DFT results

r²SCAN gives RbNaCd3O4 (space group Cm) an energy of formation of -1.3 eV/atom.
GGA-PBEsol predicts that CaRu₃B₂ (space group P6/mmm, hexagonal) has a lowest optical vibration at Γ of -108 cm⁻¹ and a highest vibration at Γ, without the longitudinal shift of 621 cm⁻¹.
GGA-PBE predicts that RuIr₃ (space group Pm3̄m, cubic) has a volume of 14 Å³/atom.
HSE gives KBS₂O₈ (space group C2, monoclinic) a theoretical least direct gap of 8.14 eV.
HSE gives barite-type CaSO₄ a theoretical band gap of 8.2 eV.
DD-r²SCANH with spin-orbit coupling predicts that 2H-LiTaS₂ has an excess of the least direct gap over the band gap by DD-r2SCANH of 0.84 eV.
GGA-PBE gives VO(BO₃) (space group P3m1, trigonal) an energy of formation of -2.3 eV/atom.
GGA-PBE gives EuBi₂O₄Cl (space group P4/mmm, tetragonal) a bulk modulus of 62 GPa.
r²SCAN predicts that GdBiMn₂O₆ (space group Pmc2₁, orthorhombic) (remark: the magnetic order is undecided) has a largest atomic moment of 6.86 μB and a magnetisation of 0.10 T.
GGA-PBE gives TaW (space group Pnma) a net moment of 0.0 μB/atom.
r²SCAN gives NbNSe (space group Pmmn) a density of 5.32 g/cm³, an energy above competing phases of 24 meV/atom, a cohesive energy of 5.54 eV/atom and a states at Fermi level of 0.02 per eV per atom.
GGA-PBE gives Y₂MgCu₂ (space group P4/mbm, tetragonal) a shear modulus of 16 GPa and a Young's modulus of 43 GPa.